Computed values

Formula  Case  Functional  Remark  Result
S occupying an interfacial Si site in the coincidence-matched Si-terminated CoSi₂(111)/Ru(0001) heterostructure  substituting on the most open Si site, one solute atom per 0.86 nm², matched at 7:13 surface cells, rotated by 5.2°, Ru strained by 2% and 2%  r²SCAN  not checked against measurements; an idealized interface, with no sites tried inside the Ru  E_seg relative to a substitutional site in bulk CoSi₂ (negative if bound) 0.15 eV
C substituting for Si at the Σ9 (221)[1-10] symmetric tilt grain boundary in fluorite CoSi2  one Si atom replaced by solute per 1.27 nm² of GB, 0.2 Å from the boundary plane  r²SCAN  not checked against measurements  E_seg relative to a substitutional site in bulk CoSi₂ (negative if bound) -1.24 eV
Co_Si substitutional defect at the coincidence interface formed by the Si-terminated (111) surfaces of CoSi₂ and zinc-blende SiC  Si-site antisite 2.3 Å from the interface, one per 1.10 nm², 9:13 cell match, 13.9° rotation, SiC strain 1.5% and 1.5%  r²SCAN  not checked against measurements; an idealized interface, with no sites tried inside the SiC  E_seg relative to a substitutional site in bulk CoSi₂ (negative if bound) -0.29 eV
atom of sulfur in place of silicon at the coincidence boundary between Si-terminated (111) CoSi₂ and N-terminated (0001) TaN of the WC structure type  areal solute density 1/0.86 nm⁻², commensurate 7:12 surface cells, θ = 10.9°, ε(TaN) = -2.2%, -2.2%  GGA-PBEsol  not checked against measurements; an idealized interface, with no sites tried inside the TaN; a lower structure may exist; the clean interface may be only metastable  segregation energy at the most stable site, relative to a substitutional site in bulk CoSi₂ (negative = favorable segregation) -0.49 eV
P incorporated on the Si sublattice where Si-terminated CoSi₂(111) meets β-Si₃N₄(0001) in a coincidence lattice  substituting for Si 2.3 Å from the interface plane, one solute atom per 0.49 nm², matched at 4:1 surface cells, rotated by 0°, Si₃N₄ strained by -1.2% and -1.2%  r²SCAN  not checked against measurements; an idealized interface, with no sites tried inside the Si3N4  E_seg relative to a substitutional site in bulk CoSi₂ (negative if bound) 0.06 eV
Cl substituting for Co at the coincidence interface of Si-terminated CoSi2(111) with N-terminated wurtzite AlN(000-1)  substituting for Co 1.2 Å from the interface plane, one solute atom per 1.10 nm², matched at 9:13 surface cells, rotated by 13.9°, AlN strained by 0.7% and 0.7%  r²SCAN  not checked against measurements; an idealized interface, with no sites tried inside the AlN  E_seg relative to a substitutional site in bulk CoSi₂ (negative if bound) -1.28 eV
C occupying an interfacial Si site in the coincidence-matched Si-terminated CoSi₂(111)/Ti(0001) heterostructure  one solute per 0.86 nm² of interface, lattice-matched at 7:12 surface cells with a 10.9° twist, mismatch strain of -2.2% and -2.2% taken up by Ti  RPBE  not checked against measurements; an idealized interface, with no sites tried inside the Ti; the partner has distorted; the interface was relaxed in a higher electronic state; the solute relaxes over 1 Å off that site  segregation energy at the most stable site, relative to a substitutional site in bulk CoSi₂ (negative = favorable segregation) -2.32 eV